First-principles data

We ran r2SCAN on HSE06 geometries on an Al substitutional on Y paired with an interstitial H atom in cubic Y2O3 (Ia-3) (charge +2, spin 1/2, on the Y site with 6 O at a mean 2.28 Å, about C1 symmetry, nucleus: O with 3 Y at 2.25 to 2.35 Å, with the most spin) and found that its quadrupole coupling eQVzz/h of ¹⁷O is -13.1 MHz and its net spin on the atom (in its Voronoi cell) is 0.750 electrons.
We ran ωB97M-V//ωB97X-D3(BJ) on the gas-phase dissociative ionization e⁻ + Co(NH2)(cod) → Co(NH2) + cod⁺ + 2 e⁻ (cod: 1,5-cyclooctadiene) (remark: not checked against measurements; spin-contaminated) and found that its thermochemical threshold energy at 0 K is 10.38 eV.
When an O atom (of a hydroxyl; neighbours Zn at 1.91 Å (which has 4 O), Zn at 1.96 Å (4 O); H at 0.984 Å; 0.98 Å from the defect) at interstitial H (charge +1; as a hydroxyl; nearest metals Zn at 2.3 Å, Zn at 2.4 Å, Ga at 2.5 Å, Zn at 2.8 Å and Zn at 3.0 Å) in amorphous Ga-Zn oxide (Ga:Zn = 1:2) is calculated with r2SCAN with a full core hole (remark: such values missed their lab check; a learned potential made the glass), the shift of the onset of the O K-edge absorption (relative to the same atom without the defect) is 1.59 eV and the shift of the centroid of the O K-edge absorption (relative to the same atom without the defect) is 1.05 eV.
We ran optB88-vdW//rev-vdW-DF2 on the reaction Co(tmeda)Cl2(g) + 2/3 NH3(g) → Co(s) + CH3N(CH3)CHCHN(CH3)CH3(g) + H2(g) + 1/3 N2(g) + 2 HCl(g) (tmeda: tetramethylethylenediamine) (remark: this method missed its lab check, putting depositions too far uphill) and found that its electronic reaction energy is 2.44 eV, its reaction free energy with each gas at 1 bar (200 °C) is 0.20 eV, its reaction free energy with each gas at 1 bar (300 °C) is -0.17 eV and its reaction free energy with each gas at 1 bar (400 °C) is -0.53 eV.